DFT results

AlZn3 (R-3m) by PET-OMat-S (machine-learned potential) (remark: doubtful: the cells may differ in a second way, such as a distortion that only some of them made, so their differences needn't come from the stated change; without LO-TO splitting) -> highest zone-center phonon 241 cm⁻¹
In5GaP5As (P3m1), -2% (11-20) biaxial strain by GFN1-xTB (tight binding) (remark: without LO-TO splitting) -> highest zone-center phonon 376 cm⁻¹
ordered Hg0.25Zn0.75Se0.5Te0.5 (R3m), +2% uniaxial deformation along [1-100] by Stillinger-Weber (force field) (remark: without LO-TO splitting) -> highest zone-center phonon 309 cm⁻¹
Li2MgCl2Br2 (Cmmm) by r2SCAN+D4 (remark: without LO-TO splitting) -> highest zone-center phonon 357 cm⁻¹